DFT results

CsI₆In₂La in R3, rhombohedral | r2SCAN | lattice parameter a: 8.778 Å | lattice parameter c: 23.20 Å | crystal density: 4.063 g/cm³ | ⟨dNN⟩: 3.299 Å | minimum distance from I to its nearest neighbors: 3.169 Å | largest I–ligand distance in the first coordination shell: 3.814 Å
ordered Na₀.₅Li₀.₅O in P6₃/mmc, hexagonal | r2SCAN | lattice parameter a: 3.274 Å | lattice parameter c: 8.652 Å | crystal density: 2.561 g/cm³ | ⟨dNN⟩: 1.855 Å
rock-salt CHf in Fm3̄m, cubic, under biaxial strain of +2% in the (111) plane | r2SCAN | lattice parameter a: 4.688 Å | crystal density: 12.29 g/cm³ | ⟨dNN⟩: 2.344 Å | minimum distance from C to its nearest neighbors: 2.344 Å | largest C–ligand distance in the first coordination shell: 2.344 Å | ε⊥ (normal to the (111) plane): -0.929 %; vs experiment: unstrained CHf (Fm-3m): a = 4.64 Å; unstrained CHf (cubic, Fm-3m): density 12.7 g/cm³
HgS₂Sn in P3m1, trigonal | r2SCAN | lattice parameter a: 3.656 Å | lattice parameter c: 9.703 Å | crystal density: 5.670 g/cm³ | ⟨dNN⟩: 2.844 Å
As₃BGa₂ in I4̄m2, tetragonal, under biaxial strain of +3% in the (001) plane | r2SCAN | lattice parameter a: 3.887 Å | lattice parameter c: 16.11 Å | crystal density: 5.117 g/cm³ | ⟨dNN⟩: 2.332 Å | minimum distance from B to its nearest neighbors: 2.241 Å | largest B–ligand distance in the first coordination shell: 2.241 Å
GeMgN₂ in I4̄2d, tetragonal, under 3 GPa pressure | r2SCAN | lattice parameter a: 4.654 Å | lattice parameter c: 8.507 Å | crystal density: 4.504 g/cm³ | ⟨dNN⟩: 1.913 Å | minimum distance from Ge to its nearest neighbors: 1.862 Å | largest Ge–ligand distance in the first coordination shell: 1.862 Å; vs experiment: GeMgN2 (Pna21) at ambient pressure: density 4.41 g/cm³ (X-ray density, X-ray powder diffraction)
BiCa₂LaO₆ in R3̄, rhombohedral | HSE06 | lattice parameter a: 5.992 Å | lattice parameter c: 14.74 Å | crystal density: 5.696 g/cm³ | ⟨dNN⟩: 2.175 Å
AuHf₄Ir in P4/mmm, tetragonal, uniaxial strain ∥ [001]: +1% | r2SCAN | lattice parameter a: 3.231 Å | lattice parameter c: 11.24 Å | crystal density: 15.60 g/cm³ | ⟨dNN⟩: 2.900 Å | minimum distance from Au to its nearest neighbors: 2.966 Å | largest Au–ligand distance in the first coordination shell: 3.231 Å
GaMg in R3̄m, rhombohedral | PBEsol | lattice parameter a: 3.113 Å | lattice parameter c: 13.56 Å | crystal density: 4.116 g/cm³ | ⟨dNN⟩: 2.887 Å
BiO₆SbZn₂ in R3̄, rhombohedral | r2SCAN | lattice parameter a: 5.324 Å | lattice parameter c: 16.03 Å | crystal density: 7.056 g/cm³ | ⟨dNN⟩: 2.016 Å
AsIn₅N₂P₂ in R3m, rhombohedral, under biaxial strain of +2.4% in the (0001) plane | r2SCAN | lattice parameter a: 4.027 Å | lattice parameter c: 48.36 Å | crystal density: 5.419 g/cm³ | ⟨dNN⟩: 2.357 Å | minimum distance from P to its nearest neighbors: 2.508 Å | largest P–ligand distance in the first coordination shell: 2.549 Å
GeS2 in I-42d, +1.2% uniaxial strain along [110] | r2SCAN | lattice parameter a: 5.699 Å | lattice parameter c: 8.961 Å | crystal density: 3.121 g/cm³ | ⟨dNN⟩: 2.227 Å | minimum distance from Ge to its nearest neighbors: 2.227 Å | largest Ge–ligand distance in the first coordination shell: 2.228 Å; vs experiment: unstrained GeS2 (II, I-42d): a = 5.48, c = 9.14 Å; unstrained GeS2 (phase not stated): density 2.94 g/cm³ (287 K)